Calculated properties

hexagonal Ni$_3$AuAl$_2$ (P6/mmm) was studied in PBEsol+DMFT, where its max. long-lived d moment (PM state) equals 0.093 μB, its largest instantaneous d-electron local moment equals 0.982 μB and its mass enhancement m*/m equals 1.288.
rhombohedral Ca$_3$NiMnO$_6$ (R$\bar{3}$c) (biaxial ε$_∥$ = -3.6%, (11$\bar{2}$0) plane) was studied in PBEsol+DMFT (remark: not the ground state), where its max. long-lived d moment (PM state) equals 2.906 μB and its largest instantaneous d-electron local moment equals 3.104 μB.
Within PBEsol+DMFT, Cu2Cr3SbS8 (R-3m) is found to have a max. long-lived d moment (PM state) of 3.085 μB and a largest instantaneous d-electron local moment of 3.319 μB.
monoclinic SnMnS$_3$ (P2$_1$/m) (fixed CoMnS$_3$ cell) was studied in PBEsol+DMFT, where its max. long-lived d moment (PM state) equals 0.596 μB, its largest instantaneous d-electron local moment equals 1.927 μB and its mass enhancement m*/m equals 1.599.
Mn2CoSi3 (Cmmm) was studied in PBEsol+DMFT (remark: not the ground state), where its max. long-lived d moment (PM state) equals 1.236 μB, its largest instantaneous d-electron local moment equals 2.181 μB and its mass enhancement m*/m equals 2.517.
Within PBEsol+DMFT, monoclinic CrPd$_2$Zn$_6$ (C2/m) is found to have a max. long-lived d moment (PM state) of 3.862 μB and a largest instantaneous d-electron local moment of 3.998 μB.
Within PBEsol+DMFT, tetragonal CaCuFeGe$_2$ (I$\bar{4}$m2) (biaxial ε$_∥$ = -2.4%, (001) plane) (remark: not the ground state) is found to have a max. long-lived d moment (PM state) of 1.272 μB, a largest instantaneous d-electron local moment of 2.062 μB and a mass enhancement m*/m of 2.382.
Within PBEsol+DMFT, Rb2LiCrI6 (P-3m1) (-2.25% biaxial strain in the (0001) plane, other dimensions held) is found to have a max. long-lived d moment (PM state) of 3.323 μB and a largest instantaneous d-electron local moment of 3.511 μB.
tetragonal NbMoPt$_6$ (P4/mmm) (biaxial ε$_∥$ = -1%, (001) plane) was studied in PBEsol+DMFT, where its max. long-lived d moment (PM state) equals 1.198 μB, its largest instantaneous d-electron local moment equals 2.132 μB and its mass enhancement m*/m equals 1.499.
Within PBEsol+DMFT, orthorhombic MnCoSb$_3$ (Cmmm) is found to have a max. long-lived d moment (PM state) of 3.535 μB and a largest instantaneous d-electron local moment of 3.676 μB.
Within PBEsol+DMFT, TaVSSe3 (P3m1) is found to have a max. long-lived d moment (PM state) of 0.655 μB, a largest instantaneous d-electron local moment of 1.969 μB and a mass enhancement m*/m of 1.476.
orthorhombic Hf$_3$TiFe$_2$ (Amm2) was studied in PBEsol+DMFT, where its max. long-lived d moment (PM state) equals 0.445 μB, its largest instantaneous d-electron local moment equals 1.693 μB and its mass enhancement m*/m equals 1.347.
Within PBEsol+DMFT, orthorhombic Mn$_3$CuAl$_4$ (Pmmm) (biaxial ε$_∥$ = +1.2%, (001) plane) is found to have a max. long-lived d moment (PM state) of 2.064 μB and a largest instantaneous d-electron local moment of 2.618 μB.
Within PBEsol+DMFT, cubic SrFeO$_3$ (biaxial ε$_∥$ = +2%, (001) plane) is found to have a max. long-lived d moment (PM state) of 3.738 μB and a largest instantaneous d-electron local moment of 3.901 μB.
ScCoF6 (R-3) was studied in PBEsol+DMFT, where its max. long-lived d moment (PM state) equals 3.815 μB and its largest instantaneous d-electron local moment equals 3.837 μB.
tetragonal CuSO$_4$ (I$\bar{4}$) was studied in PBEsol+DMFT, where its max. long-lived d moment (PM state) equals 0.954 μB and its largest instantaneous d-electron local moment equals 0.982 μB.
tetragonal CdMn$_2$Rh$_3$ (P4/mmm) was studied in PBEsol+DMFT, where its max. long-lived d moment (PM state) equals 3.769 μB and its largest instantaneous d-electron local moment equals 3.906 μB.
monoclinic Pd$_3$Co$_2$In$_2$ (C2/m) was studied in PBEsol+DMFT, where its max. long-lived d moment (PM state) equals 1.327 μB, its largest instantaneous d-electron local moment equals 1.755 μB and its mass enhancement m*/m equals 4.119.
CuAu-type NiPt (biaxial ε$_∥$ = -1.2%, (100) plane) was studied in PBEsol+DMFT, where its max. long-lived d moment (PM state) equals 0.295 μB, its largest instantaneous d-electron local moment equals 1.062 μB and its mass enhancement m*/m equals 1.578.
cubic perovskite KMnCl$_3$ (biaxial ε$_∥$ = -3%, (111) plane) was studied in PBEsol+DMFT, where its max. long-lived d moment (PM state) equals 4.841 μB and its largest instantaneous d-electron local moment equals 4.857 μB.
hexagonal Ti$_6$MgS$_2$ (P$\bar{6}$2m) was studied in PBEsol+DMFT, where its max. long-lived d moment (PM state) equals 0.150 μB, its largest instantaneous d-electron local moment equals 1.707 μB and its mass enhancement m*/m equals 1.223.
Within PBEsol+DMFT, Mo3Co3Pt2 (Pmm2) is found to have a max. long-lived d moment (PM state) of 0.941 μB, a largest instantaneous d-electron local moment of 1.799 μB and a mass enhancement m*/m of 1.986.
Within PBEsol+DMFT, orthorhombic Mg$_2$VO$_3$ (Immm) (+1% axial strain in the [010] direction) is found to have a max. long-lived d moment (PM state) of 2.908 μB and a largest instantaneous d-electron local moment of 2.983 μB.
Within PBEsol+DMFT, orthorhombic Pt$_2$Co$_3$Rh (Pmm2) is found to have a max. long-lived d moment (PM state) of 1.170 μB, a largest instantaneous d-electron local moment of 1.778 μB and a mass enhancement m*/m of 2.522.